Calculated properties

[DFT-r2SCAN] amorphous InGaZnO4, In atom (bonded to 5 O at 2.05 to 2.23 Å), defect-free, quenched sample 3 (remark: such values missed their lab check, which had only other elements; a learned potential made the glass): C_Q (e²qQ/h) of ¹¹⁵In = 306 MHz, electric field gradient asymmetry parameter = 0.42